PBEsol gives the (110) surface of MnPtCuAl [F-43m] (8.5 Å film) an E<sub>surf</sub> of 1.7 J m⁻².
PBEsol gives MnFePd2PtNi3 [Pmmm] a volume per atom of 13 Å^3/atom.
PBEsol predicts that a (001) film of Pt-Ag-Cu compound Pt<sub>3</sub>AgCu<sub>8</sub> (~13 Å thick ({111} of the parent cubic lattice), outermost Cu replaced by Co) has an average nearest-neighbor distance of 2.525 Å, a thickness excluding van der Waals radii of 10.65 Å and a minimum distance d<sub>min</sub> from a substitution site to any atom in the rest of the slab of 2.552 Å.
HSE06 gives K<sub>4</sub>ZnCdPbSn [No. 8] a computed bandgap of 0.4 eV.
LDA predicts that copper antimonide (Cu<sub>3</sub>Sb) [No. 221] has a computed bandgap of 0.0 eV.
HSE06 gives niobium at the vanadium position in a sheet of VPtSe4 (vanadium platinum selenide) (site fraction 1/6) (remark: doubtful: the cell isn't fully relaxed) a substitution energy E<sub>sub</sub> of -0.1 eV.
LDA predicts that a (010) film of Nb-Mo-Ru compound Nb<sub>3</sub>Mo<sub>2</sub>Ru (~14 Å thick ({110} of the parent cubic lattice), outermost Ru replaced by Pt) has an electron work function of 4.7 eV.
HSE06 gives Pt incorporated on the Bi sublattice (Pt<sub>Bi</sub>) (7-fold site) in β-BiNbO<sub>4</sub> (with 12.5% platinum) (remark: doubtful: the result may have an error that comes from the set-up or the analysis) an average bond length at the dopant site (7 nearest neighbors) of 2.438 Å.
PBEsol predicts that C incorporated on the N sublattice (C<sub>N</sub>) (site 5 of 6) in barium tungsten nitride (BaWN<sub>3</sub>) [No. 1] (1 of 18 replaced) has a net spin magnetic moment per cell of 1 μ_B and a maximum site-projected spin moment of 0.135 μ_B.
HSE06+D3 predicts that a sheet of HfSn<sub>3</sub>S<sub>5</sub>Se<sub>3</sub> [No. 6] (number of layers: 2) (remark: doubtful) has an E<sub>vac</sub> − E<sub>CBM</sub> of 5.5 eV.
HSE06 predicts that Cd incorporated on the Ga sublattice (Cd<sub>Ga</sub>) in Pt-Ga-Sn compound Pt<sub>4</sub>GaSn [No. 123] (1 of 4 replaced) has a DOS within ~0.4 eV of E<sub>F</sub> of 0.285 states/eV per atom.
r²SCAN predicts that La<sub>4</sub>Ir<sub>8</sub>Si<sub>3</sub>Ge<sub>5</sub> [No. 5] has a volume per atom of 18 Å^3/atom.